Simulation summary

GGA-PBE predicts that KNaGe7 (space group P3m1) (remark: doubtful) has a density of states N(E) averaged over approximately EF ± 0.2 eV of 0.305 states/eV per atom.
GGA-PBEsol gives the (010) surface of Ti2IrCo2Al (space group Amm2) (5.6 Å film) a work function of 4.51 eV.